With r2SCAN meta-GGA, we obtain for Ti₆O₂N (P3̄1m) (partner: Ag(111), face: (0 0 1)) a r2SCAN work of adhesion to Ag(111) of 2.97 J m⁻² and an adhesion-to-cohesion ratio for contact with silver (111) at the r²SCAN level of 1.64.